{"formula": "Fe1 Ge24 Sc4 V23", "sg": "#5", "xc": "r²SCAN", "modulus of rigidity [GPa]": 103, "Young's modulus of elasticity [GPa]": 249}
{"formula": "Ba4 In6 O13", "sg": "#45", "xc": "r2SCAN+rVV10", "modulus of rigidity [GPa]": 52, "Young's modulus of elasticity [GPa]": 137}
{"formula": "La3 Pd5 Si1", "sg": "#74", "xc": "r2SCAN+rVV10", "modulus of rigidity [GPa]": 27, "Young's modulus of elasticity [GPa]": 75}
{"formula": "Hf1 Sn4 Ti6", "sg": "#194", "xc": "r²SCAN", "modulus of rigidity [GPa]": 67, "Young's modulus of elasticity [GPa]": 167}
{"formula": "ZnAs2", "sg": "P21/c", "xc": "r2SCAN+rVV10", "modulus of rigidity [GPa]": 35, "Young's modulus of elasticity [GPa]": 88}
{"formula": "K2 Pt1 Te2", "sg": "#71", "xc": "r²SCAN", "modulus of rigidity [GPa]": 12, "Young's modulus of elasticity [GPa]": 30}
{"formula": "V3MoO6", "sg": "Ia-3", "xc": "r2SCAN+U", "modulus of rigidity [GPa]": 79, "Young's modulus of elasticity [GPa]": 212}
{"formula": "Al1 Ca1 Si1 Zn2", "sg": "#44", "xc": "r²SCAN", "modulus of rigidity [GPa]": 58, "Young's modulus of elasticity [GPa]": 137}
{"formula": "Ba1 Ga2 S2 Se2", "sg": "#66", "xc": "r2SCAN+rVV10", "modulus of rigidity [GPa]": 19, "Young's modulus of elasticity [GPa]": 47}
{"formula": "Co1 Nb1 V1", "sg": "#38", "xc": "r²SCAN", "modulus of rigidity [GPa]": 72, "Young's modulus of elasticity [GPa]": 193}
{"formula": "tetragonal ZrOS", "sg": "#129", "xc": "r²SCAN", "modulus of rigidity [GPa]": 93, "Young's modulus of elasticity [GPa]": 238}
{"formula": "In1 Ni6 Te2", "sg": "#107", "xc": "LDA", "modulus of rigidity [GPa]": 55, "Young's modulus of elasticity [GPa]": 146}
{"formula": "Al2 Ca1 Zn2", "sg": "#139", "xc": "r²SCAN", "modulus of rigidity [GPa]": 43, "Young's modulus of elasticity [GPa]": 106}
{"formula": "Nd2 Te5", "sg": "#63", "xc": "r2SCAN+D4", "modulus of rigidity [GPa]": 24, "Young's modulus of elasticity [GPa]": 62}
{"formula": "In1 Sb1 Te1", "sg": "#62", "xc": "r2SCAN+rVV10", "modulus of rigidity [GPa]": 16, "Young's modulus of elasticity [GPa]": 39}
{"formula": "Al2 Se6 Zn3", "sg": "#5", "xc": "r2SCAN+rVV10", "modulus of rigidity [GPa]": 29, "Young's modulus of elasticity [GPa]": 73}